We ran DFT-PBEsol on SnInPd₃Se₂ [R3̄m, rhombohedral] and found that its phonon-limited resistivity at 300 K is 109.3 μΩ cm.